First-principles data

LAK on r²SCAN geometries gives a Ga atom (bonded to 4 O; to 5 O without the defect; 3.73 Å from the defect) at an O vacancy with one H 3.9 Å away (charge +1; as H on metal; the missing O was bonded to 3 Ga; the metals nearest to the vacant site are Ga at 1.8 Å, Ga at 2.1 Å, Ga at 2.4 Å, Ga at 2.9 Å and Ga at 3.2 Å) in amorphous Ga-Zn oxide (Ga:Zn = 5:1) (remark: such values missed their lab check; a learned potential made the glass) a quadrupole coupling C_Q of ⁷¹Ga of 15.7 MHz.